Calculated properties

1. amorphous multicomponent oxide with In, Ga and Zn cations in a mole ratio of 2:1:3, O atom (bonded to 1 In, 1 Ga and 1 Zn at 1.81 to 2.16 Å), defect-free, quenched sample 5: HSE06 on r2SCAN geometries (remark: such values missed their lab check; a learned potential made the glass) quadrupole coupling C_Q of ¹⁷O 4.39 MHz
2. amorphous indium zinc oxide with an atomic In:Zn ratio of 1:2, O atom (bonded to 2 In and 2 Zn at 1.96 to 2.24 Å), defect-free, quenched sample 4: r²SCAN (remark: such values missed their lab check; a learned potential made the glass) quadrupole coupling C_Q of ¹⁷O -1.67 MHz, field-gradient asymmetry η 0.70
3. In₂O₃ in the amorphous phase, O atom (of a hydroxyl; neighbours In at 2.17 Å (which has 6 O), In at 2.21 Å (5 O), In at 2.38 Å (6 O); H at 0.971 Å; 0.97 Å from the defect) at interstitial H (charge +1; as a hydroxyl; nearest metals In at 2.7 Å, In at 2.7 Å, In at 2.7 Å, In at 3.2 Å and In at 3.8 Å): r²SCAN (remark: such values missed their lab check; a learned potential made the glass; the structure isn't a minimum in HSE06) quadrupole coupling C_Q of ¹⁷O -6.22 MHz, field-gradient asymmetry η 0.43
4. amorphous gallium zinc oxide with an atomic Ga:Zn ratio of 2:1, O atom (of a hydroxyl; neighbours Ga at 1.86 Å (which has 5 O), Ga at 1.93 Å (5 O); H at 0.994 Å; 0.99 Å from the defect) at interstitial H (charge -1; as a hydroxyl; nearest metals Ga at 2.4 Å, Ga at 2.4 Å, Ga at 2.7 Å, Zn at 2.8 Å and Ga at 3.1 Å): r²SCAN (remark: such values missed their lab check; a learned potential made the glass; metals trap two of the electrons; includes a lasting rearrangement of the glass) quadrupole coupling C_Q of ¹⁷O 5.97 MHz, field-gradient asymmetry η 0.74
5. amorphous multicomponent oxide with In, Ga and Zn cations in a mole ratio of 1:1:4, O atom (bonded to 1 In, 1 Ga and 1 Zn; 2.70 Å from the defect) at an O vacancy holding two H (charge 0; as two H on metals; the missing O was bonded to 1 In, 1 Ga and 2 Zn; nearest metals Ga at 1.8 Å, Zn at 2.1 Å, In at 2.4 Å, Zn at 2.6 Å and Ga at 3.3 Å): LAK on r2SCAN geometries (remark: such values missed their lab check; a learned potential made the glass) quadrupole coupling C_Q of ¹⁷O 3.76 MHz
6. amorphous multicomponent oxide with In, Ga and Zn cations in a mole ratio of 1:4:1, O atom (bonded to 3 Ga; 3.62 Å from the defect) at interstitial H (charge +1; as a hydroxyl; nearest metals Ga at 2.3 Å, Ga at 2.4 Å, Ga at 2.7 Å, Ga at 3.0 Å and Ga at 3.0 Å): r²SCAN (remark: such values missed their lab check; a learned potential made the glass) quadrupole coupling C_Q of ¹⁷O 4.71 MHz, field-gradient asymmetry η 0.27
7. amorphous indium gallium oxide with an atomic In:Ga ratio of 2:1, O atom (bonded to 3 In and 1 Ga; 3.77 Å from the defect) at an O vacancy (charge 0; the missing O was bonded to 3 In and 1 Ga; nearest metals In at 2.0 Å, In at 2.1 Å, In at 2.1 Å, Ga at 2.3 Å and Ga at 4.0 Å): r²SCAN (remark: such values missed their lab check; a learned potential made the glass; it may ionize in a larger cell) quadrupole coupling C_Q of ¹⁷O 2.72 MHz, field-gradient asymmetry η 0.69
8. amorphous multicomponent oxide with In, Ga and Zn cations in a mole ratio of 3:2:1, O atom (bonded to 1 Ga and 2 Zn; to 1 In, 1 Ga and 2 Zn without the defect; 2.84 Å from the defect) at an O vacancy holding one H (charge -1; as H on metal; the missing O was bonded to 1 In, 1 Ga and 2 Zn; nearest metals Ga at 1.8 Å, Zn at 2.1 Å, In at 2.4 Å, Zn at 2.7 Å and Ga at 3.2 Å): HSE06 on r2SCAN geometries (remark: such values missed their lab check; a learned potential made the glass; it may ionize in a larger cell; metals trap two of the electrons, and in HSE06 such forms are almost never as stable as charge +1) quadrupole coupling C_Q of ¹⁷O 2.57 MHz